First-principles data

a-InGaZnO4 at a low density of 5.53 g/cm³, Ga atom (neighbours O at 1.80, 1.81 and 1.85 Å; nearest metal In at 3.01 Å; 1.34 Å from the defect) at an O vacancy (charge +1; the missing O was bonded to 2 In and 1 Ga; nearest metals Ga at 1.3 Å, In at 1.9 Å, In at 2.7 Å, Ga at 3.3 Å and Zn at 3.6 Å) by HSE06 on r2SCAN geometries (remark: not checked against measurements; a learned potential made the glass; this method's Ga and In couplings were 30 to 70% too small in two measured radicals; the isotropic part lacks core polarization; this form is never the stable one in HSE06) -> isotropic component of the ⁶⁹Ga hyperfine coupling tensor 847 MHz, smallest-magnitude ⁶⁹Ga A-tensor principal value 792 MHz, ⁶⁹Ga hyperfine coupling A_yy (intermediate-magnitude principal value) 795 MHz, principal ⁶⁹Ga HFCC (largest in magnitude) 954 MHz
gas-phase reaction HfEt4 + H2O → HfEt3(OH) + C2H6 by PBE0-D3(BJ) (remark: not checked against measurements; the reactants first form a complex; the barrier from the reactants' complex may be much higher) -> apparent enthalpy barrier of the single step at 298 K, relative to infinitely separated reactants -22.6 kJ mol⁻¹, entropic term ΔS‡ of the one-step barrier at 298 K and 1 bar, measured from separated reactants -179 J/(mol K)
sinoite (disilicon dinitride oxide), Au_i defect by G₀W₀@r2SCAN + r2SCAN relaxation energies (remark: a lower state may be missing; spin-orbit coupling matters here, and is left out; less sure for a partly filled d or f shell; the carriers may be the host's own; the host's gap may be too narrow; not converged with the cell's size; not checked against measurements) -> ε(+1/0) − E_v 4.15 eV, ε(0/-1) − E_v 4.45 eV
dissociative attachment of a free electron to CrBr3 (gas phase, products CrBr2⁻ and Br) by B2GP-PLYP-D3(BJ)//ωB97X-D3(BJ) (remark: not checked against measurements) -> thermochemical onset at 0 K -0.49 eV
InGaZnO4 (R3m) with Ge on 25% of the In sites (3.1×10²¹ cm⁻³), crystal with Ga and Zn in separate layers, periodic array of neutral dopants, at the undoped r2SCAN lattice, no spin-orbit coupling by HSE06 on r2SCAN geometries (remark: not checked against measurements) -> number of free electrons donated by each dopant atom 1, theoretical E_g (undoped host) 2.996 eV
InP (space group F-43m) doped with C to 1.2×10²¹ cm⁻³ (6.25% substitution of In), periodic array of neutral dopants, at the undoped r2SCAN+rVV10 lattice, site symmetry 3m, no spin-orbit coupling by LAK on r2SCAN geometries (remark: not checked against measurements; another form is close in energy, and other methods may prefer it; one dopant per cell can't show mixed charge states) -> no. of free carriers per dopant (host conduction or valence band) 0.00
clean Cu(100), ordered monolayer of the phosphonic acid C10H6F17O3P (R-PO(OH)2 → RPO3* + H2, R = 1H,1H,2H,2H-perfluorodecyl), 2.25 molecules per nm², 1 per cell by rev-vdW-DF2 (remark: this kind of calculation missed its lab check; such tilts were far too large) -> chain tilt angle from the surface normal 56 deg
OH/H-terminated Si0.5Ge0.5(100) (OH on Si and H on Ge in each dimer, alternating sides of the row), etch step (*Ge)(*GeH)(*Si)Si(OH) + H2O(g) + H2O(g) → (*Ge)(*GeH)Si(OH)2 + *SiH + H2O(g) (H2O breaking the Si-Si back bond, with a second H2O as the proton's relay), at the Si that starts bonded to O at 1.66, Si at 2.36, Ge at 2.40 and Ge at 2.47 Å, whose 2.36 Å bond breaks, 1.22 nm² cell by HSE06-D3(BJ)//r2SCAN+rVV10 (remark: its k-points omit Γ, so the gap may be too wide; one random arrangement of the alloy) -> lowest unoccupied eigenvalue of the reacted slab, referenced to the vacuum level, with no gas-phase products present -2.77 eV